r2SCAN-D4//ωB97X-D3(BJ) gives the product complex of the gas-phase silylation RhCp(CO)2 + SiH4 → Rh(SiH3)(CO)2 + CpH (singlet) (remark: not checked against measurements) a H_rel (298 K, separated reactants as zero) of 18.2 kJ/mol.

PW6B95-D3(BJ)//ωB97X-D3(BJ) predicts that an intermediate minimum on the potential energy surface for the gas-phase ligand exchange TaF₅ + Al(CH₃)₂Cl → TaClF₄ + Al(CH₃)₂F (singlet, with both the old and the new bonds) (remark: not checked against measurements) has a H_rel (298 K, separated reactants as zero) of -128.1 kJ/mol.